DFT results

ThFe₂Co₃ in P6/mmm, No. 191; r²SCAN; calculated density: 9.81 g/cm^3; signed distance to the hull of all other phases (positive above): 106 meV per atom; cohesive energy: 4.99 eV per atom; Fermi-level density of states: 0.56 per eV per atom
CsCrAs in P4/nmm, No. 129; r2SCAN+rVV10; calculated density: 5.10 g/cm^3; cohesive energy: 2.96 eV per atom; Fermi-level density of states: 0.362 per eV per atom
L-antimony(III) oxide fluoride; PBE; calculated density: 4.70 g/cm^3; signed distance to the hull of all other phases (positive above): -11 meV per atom; cohesive energy: 4.10 eV per atom
AlCrO₂ in P2/c, No. 13; PBE; calculated density: 4.38 g/cm^3; cohesive energy: 5.52 eV per atom; Fermi-level density of states: 0.18 per eV per atom
AgBSe₂ in I4̄2d, No. 122; r²SCAN; calculated density: 6.01 g/cm^3
Pt2AuGa4Al2 in P-3m1; r²SCAN; calculated density: 9.55 g/cm^3; signed distance to the hull of all other phases (positive above): -1 meV per atom; cohesive energy: 4.32 eV per atom; Fermi-level density of states: 0.34 per eV per atom
NaYRh₆B₄ in P6/mmm, No. 191; r²SCAN; calculated density: 8.34 g/cm^3; cohesive energy: 5.85 eV per atom; Fermi-level density of states: 0.16 per eV per atom
FeTi₂O₆ in Fddd, No. 70; r2SCAN+U; calculated density: 4.03 g/cm^3